Calculated properties

When Al on Hf's site next to interstitial Cu in monoclinic HfO2 (P21/c) (charge -1, spin 1/2, about C1 symmetry, nucleus: O with 1 Al at 1.89 Å, 1 Cu at 1.95 Å and 2 Hf at 2.12 to 2.16 Å, 1.95 Å from the atom with the most spin) is calculated with HSE06 (remark: this charge is never the stable one), the smallest-magnitude principal value of the ¹⁷O hyperfine tensor is -12.8 MHz, the intermediate-magnitude principal value of the ¹⁷O hyperfine tensor is -13.1 MHz, the principal component of A(¹⁷O) with the largest absolute value is -44.2 MHz and the A_iso^core(¹⁷O) is 8.30 MHz.

When La on Al's site next to Zr on Al's site in alpha-Al2O3 (R-3c) (charge 0, spin 1/2, about C3 symmetry, nucleus: O with 3 Al at 1.81 to 1.94 Å and 1 La at 2.15 Å, 4.06 Å from the atom with the most spin, mean of 3 alike) is calculated with HSE06, the smallest-magnitude principal value of the ¹⁷O hyperfine tensor is -1.62 MHz, the intermediate-magnitude principal value of the ¹⁷O hyperfine tensor is -1.64 MHz, the principal component of A(¹⁷O) with the largest absolute value is -3.40 MHz and the A_iso^core(¹⁷O) is 0.20 MHz.

When a Be–Li defect pair (Be_Ga–Li_i) in β-Ga2O3 (charge +1, spin 1/2, on the Ga site with 4 O at a mean 1.84 Å, about Cs symmetry, nucleus: O with 4 Ga at 1.89 to 2.11 Å, 2.63 Å from the atom with the most spin, mean of 2 alike) is calculated with HSE06, the smallest-magnitude principal value of the ¹⁷O hyperfine tensor is 0.73 MHz, the intermediate-magnitude principal value of the ¹⁷O hyperfine tensor is 0.96 MHz, the principal component of A(¹⁷O) with the largest absolute value is -23.5 MHz and the A_iso^core(¹⁷O) is 6.49 MHz.